Simulation summary

Task: estimate the r2SCAN result for CaSc2Ag3 [P4/mmm].
Answer: elastic constant C11 97.2 GPa, elastic constant C12 51.5 GPa, elastic constant C13 50.8 GPa, elastic constant C33 105 GPa, elastic constant C44 28.2 GPa and elastic constant C66 36.8 GPa

Task: estimate the r2SCAN result for SrLa2Y [R-3m].
Answer: per-atom electron population of the occupied La(5d) states 2.5, centroid of the occupied La 5d PDOS (EF = 0) -0.82 eV, per-atom electron population of the occupied La(4f) states 0.1, centroid of the occupied La 4f PDOS (EF = 0) -0.58 eV, per-atom electron population of the occupied Y(4d) states 1.8 and centroid of the occupied Y 4d PDOS (EF = 0) -0.81 eV

Task: estimate the r2SCAN result for Ba2AgIn2 [C2/m].
Answer: Ag–In nearest-neighbor distance 2.87 Å and Ba–Ag nearest-neighbor distance 3.21 Å

Task: estimate the r²SCAN+rVV10 result for C8H14F3PS [P-1].
Answer: mh at 4° to [100] 3.8 m0 and hole effective mass at 4° from the b axis 14 m0

Task: estimate the r2SCAN result for MgRhF6 [P312].
Answer: electron density-of-states effective mass 14 m0, conduction-band effective DOS at 300 K 1.3e+21 cm^-3, energy distance to the next-lowest conduction band with the same spin orientation 2.12 eV, effective mass of a hole (m*h) 15 m0, hole density-of-states effective mass 18 m0 and effective density of states in the valence band at 300 K 2e+21 cm^-3

Q: What does r²SCAN+rVV10 give for BaEuMgTe3 [Cmcm]?
A: The atomic volume is 35.4 Å3/atom.

Q: What does r²SCAN+rVV10 give for HgZn2Cl6 [C2/c]?
A: The Zn–Cl nearest-neighbor distance is 2.25 Å and the Hg–Cl nearest-neighbor distance is 2.51 Å.

Task: estimate the r2SCAN result for CaCo2In3 [Cmcm].
Answer: Fermi-level DOS projected onto Ca 3d orbitals (per eV per Ca atom) 0.27, Fermi-level DOS projected onto Co 3d orbitals (per eV per Co atom) 0.43, Fermi-level DOS projected onto In 5s orbitals (per eV per In atom) 0.042 and Fermi-level DOS projected onto In 5p orbitals (per eV per In atom) 0.30

Q: What does r2SCAN give for La2YbPdPt2Sn3 [Amm2]?
A: The theoretical energy band gap is 0.00 eV.

Q: What does r²SCAN+rVV10 give for NaSn(C2O4)F·H2O [P-1]?
A: The per-atom electron population of the occupied Sn(5s) states is 1.7, the centre of gravity of the occupied Sn 5s states with respect to the top of the valence band is -3.50 eV, the per-atom electron population of the occupied Sn(5p) states is 1.1, the centre of gravity of the occupied Sn 5p states with respect to the top of the valence band is -3.27 eV, the per-atom electron population of the occupied H(1s) states is 0.4 and the centre of gravity of the occupied H 1s states with respect to the top of the valence band is -7.29 eV.

Q: What does r²SCAN+U+rVV10 give for Na2Ag2MnCl6 [C2/m]?
A: The electron effective mass along a direction 10° from the reciprocal axis c* is 0.38 m0, the me*[010] is 0.39 m0 and the conduction-band effective mass at 10° from the a axis is 0.44 m0.

Q: What does r2SCAN give for CrAsS [Pca21]?
A: The hull distance is 55 meV atom⁻¹, the cohesive energy Ec is 3.72 eV/atom and the ρ is 5.02 g/cm3.

Task: estimate the HSE06 result for Ni3(P2O7)2 [P1].
Answer: theoretical minimum direct band gap 0.84 eV

Task: estimate the r2SCAN result for HfMn4Sn [F-43m].
Answer: g(EF) 0.68 per eV per atom

Task: estimate the r²SCAN+rVV10 result for Ba6Ge2Br3Cl [C2/m].
Answer: magnitude of e²qQ/h at the Cl site 4.46 MHz and frequency of the uppermost Cl NQR line 2.27 MHz

Task: estimate the r2SCAN result for Y8RuAg2 [C2/m].
Answer: ΔHf -0.20 eV/atom

Q: What does r²SCAN+rVV10 give for BiPd2F8 [C2/m]?
A: The bulk modulus B is 48 GPa.

Q: What does HSE06 give for LaY2Sb3 [P-3m1]?
A: The theoretical Eg^SOC is 0.00 eV.

Q: What does r2SCAN give for Y2Ni3PdAs4 [P-4m2]?
A: The bulk modulus B is 131 GPa.

Q: What does r2SCAN give for Mg2TcGa3 [R-3m]?
A: The worst-axis ρ0λ is 23.4 ×10⁻¹⁶ Ω m² and the spin polarisation of the current is -13 %.

Task: estimate the r²SCAN+rVV10 result for BaTeSe4 [C2/c].
Answer: per-atom electron population of the occupied Ba(5p) states 6.0, centroid of the occupied Ba 5p PDOS (EF = 0) -13.23 eV, per-atom electron population of the occupied Te(5s) states 2.0, centroid of the occupied Te 5s PDOS (EF = 0) -10.61 eV, per-atom electron population of the occupied Te(5p) states 3.7 and centroid of the occupied Te 5p PDOS (EF = 0) -2.82 eV

Q: What does r2SCAN give for Zr2Zn3In [Fmmm]?
A: The wavelength at the reflectance minimum is 400 nm and the reflectivity at the bottom of the spectral dip is 38 %.

Task: estimate the r²SCAN+U shifted to the HSE06 gap result for InWOF2 [P4/mmm].
Answer: refractive index for 589 nm light polarised normal to the c axis 2.73 and refractive index along the c axis at 589 nm 2.89

Q: What does r²SCAN+U+rVV10 give for HgCoBr4 [P-42c]?
A: The hull distance is 50 meV atom⁻¹, the ρ is 5.17 g/cm3 and the DFT+SOC formation energy is -0.559 eV/atom.